{"formula": "α-cristobalite SiO2(101) slab bearing 4.9 single silanols (≡Si-OH) per square nanometer of surface", "case": "band of the O-H stretch of OH bonded to Si (one mode per cell) at the reacting site before the step O-SiMe3* + Al2Me6 → O-Al2Me5* + SiMe4 (earlier: SiMe3(NMe2) binds at O-H and loses NMe2 as HNMe2), supercell cross-section 1.6 nm²", "xc": "PBEsol", "average bond length for the stretching mode [Å]": 0.978}